ωB97X-D3(BJ) gives a ligand-transfer intermediate in the gas-phase reaction SnCl2 + AlH(CH3)2 → SnHCl + Al(CH3)2Cl (in the singlet state, with the new bonds and those yet to be cleaved) an Al–Cl distance (bond formed in the reaction) of 2.29 Å and a Mayer bond order of the Al–Cl bond formed in the reaction of 0.64.
ωB97X-D3(BJ) predicts that the gas-phase ligand-exchange TS for CrO2Cl2 + AlH(CH3)2 → CrH(O)2Cl + Al(CH3)2Cl (reaction step 1 of 2 on the singlet potential energy surface) has an Al–Cl distance (bond formed in the reaction) of 2.62 Å and a Mayer bond order of the Al–Cl bond formed in the reaction of 0.22.
ωB97X-D3(BJ) predicts that the gas-phase insertion reaction of GeH2 with AlCl3 giving Al(GeH2Cl)Cl2 has a reacting Al-Cl bond length in reactant 1 of 2.07 Å, a BO_Mayer(Al–Cl) of the reacting bond in reactant 1 of 1.27 and a Hirshfeld stockholder charge of the first reactant's aluminum atom of 0.54 e.